{"compound": "hydroxylated α-Al2O3(0001), with 15.3 bridging OH per nm²", "system": "ordered monolayer of the silanetriol C11H27NO3Si (O-H* + R-Si(OH)3 → O-Si(OH)2R* + H2O, R = 11-aminoundecyl), 3.41 molecules per nm², 2 per cell", "method": "rev-vdW-DF2", "remark": "not checked against measurements; the silanes aren't cross-linked", "reaction energy per molecule relative to the uncoated surface and gas-phase molecules (negative = favorable) [eV]": -1.31, "monolayer formation energy per unit area from the uncoated surface and the gas (negative if favourable) [eV/nm²]": -4.5}
{"compound": "bare Ge(100), with buckled dimers (p(2×2))", "system": "O atom (bonded to C, and to Ge of the surface) of intact adsorbed acetone, coverage 0.78 per nm²", "method": "r2SCAN ΔSCF on r2SCAN+rVV10 geometries", "remark": "not checked against measurements", "core-level O 1s binding-energy shift (relative to O bonded to C in gaseous acetone) [eV]": -2.67, "initial-state part of the O 1s shift (relative to O bonded to C in gaseous acetone) [eV]": 0.41, "final-state (screening) part of the O 1s shift (relative to O bonded to C in gaseous acetone) [eV]": -3.08}
{"compound": "O-decorated Σ3(112)/[1-10] STGB in fcc-Ir", "system": "interstitial, 5.52 solute atoms per nm²", "method": "PBEsol + Landauer transport", "remark": "the same calculation in r2SCAN missed its lab check on pure metals' clean boundaries; may not be converged", "segregation-induced change in GB specific resistance [fΩ m²]": 0.099, "ASR (area-specific resistance) [fΩ m²]": 0.662, "electron reflection coefficient R (mean) [%]": 57.1, "ballistic Landauer conductance per unit area [×10¹⁵ S/m²]": 0.8632}
{"compound": "gaseous tBuSH", "system": "name: tert-butanethiol", "method": "binary-encounter-Bethe (BEB) theory on G0W0 levels//ωB97X-D3(BJ)", "remark": "not checked against measurements", "electron energy at the ionization cross section maximum [eV]": 69}
{"compound": "monoclinic zirconia", "system": "point defect Sc_Zr, charge 0, spin 1/2, about C1 symmetry, nucleus: Zr with 7 O at 2.04 to 2.24 Å, 2.17 Å from the atom with the most spin", "method": "HSE06", "remark": "a lower, rearranged state exists; the isotropic part lacks core polarization", "Zr-91 spin-dipolar hyperfine constant A_dip (A∥ = A_iso + 2A_dip) [MHz]": 0.61}
{"compound": "amorphous ternary oxide containing gallium and zinc in a mole ratio of 5 to 1", "system": "Ga atom (bonded to 4 O at 1.82 to 1.86 Å) (the 2nd highest in coupling of 3 such), defect-free, quenched sample 3", "method": "r2SCAN", "remark": "such values missed their lab check; a learned potential made the glass; the sign means little, as η is near 1", "⁷¹Ga QCC (C_Q) [MHz]": 14.6, "electric field gradient asymmetry parameter": 0.90}
{"compound": "amorphous 2:1:3 indium-gallium-zinc oxide", "system": "O atom (neighbours Ga at 1.77 Å (which has 4 O), Zn at 1.88 Å (4 O), Zn at 1.97 Å (4 O)), defect-free, quenched sample 2, 1 eV broadening, energy scale calibrated to ZnO's measured peak", "method": "r2SCAN with half a core hole", "remark": "not checked against measurements; a learned potential made the glass", "absolute height of the 1st of 2 peaks in the oxygen K-edge absorption spectrum [Mb]": 1.18, "O K-edge XAS peak cross-section (peak 2 of 2) [Mb]": 0.71}
{"compound": "antipolar orthorhombic Pbca ZrO2 with a gallium cation fraction of 6.25% and a compensating oxygen-vacancy concentration of 1.56% of O sites", "system": "clamped to the polar phase's (001) plane at +2% biaxial strain, in its own lowest orientation, one quasi-random Zr30Ga2O63 cell", "method": "r2SCAN+rVV10", "effective CN of Ga": 4.8, "mean bond length of gallium atoms [Å]": 1.987, "effective CN of Zr": 6.7, "mean bond length of zirconium atoms [Å]": 2.157, "effective CN of O": 3.3, "mean bond length of oxygen atoms [Å]": 2.144}
{"compound": "alpha-quartz silica", "space_group": "P3_221", "system": "F_O-H_i associate, net spin 1 μB at charge +1 and 0 μB at charge 0", "method": "r2SCAN + one-dimensional multiphonon theory with HSE06 coupling", "remark": "one charge is never the lowest (negative U); one vibration describes it poorly; from an extrapolated curve; other routes probably dominate; such values missed their lab check badly, and real capture can be far faster", "σp(T = 300 K) for direct multiphonon capture of a hole at a defect of charge 0 [cm²]": 3.1e-23}
{"compound": "Cu", "space_group": "Fm-3m", "system": "ordered alloy with As on 1 of 16 Cu sites, neutral Cu15As cell of symmetry Im-3m, in tension along [110], other stresses relaxed", "method": "RPBE", "true stress at 1% elongation [GPa]": 1.03, "true stress at 2.5% elongation [GPa]": 2.23, "true stress at 5% elongation [GPa]": 3.48, "true stress at 6.2% elongation [GPa]": 3.78, "true stress at 6.9% elongation [GPa]": 3.84, "true stress at 7.5% elongation [GPa]": 3.90}
{"compound": "cubic rocksalt (B1) GaN with 8.33% iron substitution on the cation sublattice", "system": "stress-free, one quasi-random Ga44Fe4N48 cell", "method": "LDA", "remark": "not checked against measurements; an electronic state is unsure", "a-axis lattice constant [Å]": 4.170}
{"compound": "Pd2Si", "space_group": "P-62m", "system": "B trapped at a vacancy of Pd, the lowest of the inequivalent Pd sites, B next to 2 Si and 4 Pd, including the vacancy's formation, B taken from B2H6 with release of H2, removed Pd referred to the pure element", "method": "r2SCAN+rVV10 on rescaled r2SCAN geometries", "remark": "not checked against measurements; a site further from the vacancy may bind it more", "dissolution energy neglecting zero-point vibrations [eV]": 2.77, "dissolution energy with r2SCAN zero-point correction [eV]": 2.42}
{"compound": "intermediate of the gas-phase ligand exchange PtH(MeCp)(CH3)2 + AlH3 → PtH2(MeCp)(CH3) + AlH2(CH3)", "system": "singlet, with both the old and the new bonds", "method": "ωB97X-D3(BJ)", "length of the Pt–C bond that is cleaved in the reaction [Å]": 2.19, "MBO(Pt–C) for the bond broken during the reaction": 0.55, "length of the Al–H bond that is cleaved in the reaction [Å]": 1.75, "MBO(Al–H) for the bond broken during the reaction": 0.45, "r(Pt–H) for the bond made in the reaction [Å]": 1.72, "Mayer bond order (MBO) of the Pt–H bond created during the reaction": 0.42}
{"compound": "dissociation of HCHO* into HCO* and H* on N-terminated ε-TaN(10-11)", "method": "harmonic transition-state theory on r2SCAN+rVV10//rev-vdW-DF2", "remark": "the same calculation in rev-vdW-DF2 missed its lab check on barriers", "decadic logarithm of the forward rate coefficient in s⁻¹ at 200 °C": 6.8, "decadic logarithm of the forward rate coefficient in s⁻¹ at 300 °C": 7.8, "decadic logarithm of the forward rate coefficient in s⁻¹ at 400 °C": 8.6, "base-10 logarithm of the per-site reverse rate constant in s⁻¹ at 300 °C and unit coverages": 0.4, "log10 of the reactive sticking coefficient at 300 °C": 0.0}
{"compound": "Gd-doped, O-deficient tetragonal HfO2 (P42/nmc) with Gd on 6.25% of cation sites and compensating vacancies on 1.56% of O sites", "system": "clamped to the polar phase's (111) plane at -3% biaxial strain, in its own lowest orientation, one quasi-random Hf30Gd2O63 cell", "method": "PBEsol", "remark": "the same calculation in r2SCAN+rVV10 missed its lab check; the tetragonal cell is distorted, and is tetragonal only on average", "total energy difference with respect to the Pca2_1 ferroelectric film [meV per formula unit]": -31.2}
{"compound": "amorphous 3:2:1 indium-gallium-zinc oxide", "system": "Ga atom (bonded to 4 O at 1.82 to 1.90 Å), defect-free, quenched sample 8", "method": "r2SCAN", "remark": "such values missed their lab check; a learned potential made the glass", "⁷¹Ga QCC (C_Q) [MHz]": 21.3, "electric field gradient asymmetry parameter": 0.12}